First-principles data

Compound; Case; Theory; Remark; Result
bare Cu(111); "tetrakis(tert-butoxo)hafnium adsorbed on a full inhibitor layer of 3-hexyne (bound by hexyne → C6H9* + ½ H2; 2.7 per nm²), less one molecule per cell,, 1.48 nm² cell"; transition-state theory on optB88-vdW//r²SCAN+rVV10; "not checked against measurements; with estimated vibrations"; "Arrhenius desorption activation energy of the intact molecule at 250 °C 1.26 eV; log10 k_des (k_des in s⁻¹) for desorption of the intact molecule at 150 °C 5.9; log10 k_des (k_des in s⁻¹) for desorption of the intact molecule at 250 °C 8.7; log10 k_des (k_des in s⁻¹) for desorption of the intact molecule at 350 °C 10.7"
amorphous Si3N4 with 4.3 NH2 and 4.3 NH per nm²; 1,3-dimethylimidazol-2-ylidene adsorbed, 1.16 nm² cell; transition-state theory on ωB97M-V//r²SCAN+rVV10; "not checked against measurements; one patch of a glass that a learned potential made; the slab has a lower form"; "Arrhenius desorption activation energy of the intact molecule at 250 °C 0.90 eV; log10 k_des (k_des in s⁻¹) for desorption of the intact molecule at 150 °C 5.6; log10 k_des (k_des in s⁻¹) for desorption of the intact molecule at 250 °C 7.7; log10 k_des (k_des in s⁻¹) for desorption of the intact molecule at 350 °C 9.1; log10 k_des (k_des in s⁻¹) for desorption of the intact molecule at 450 °C 10.0"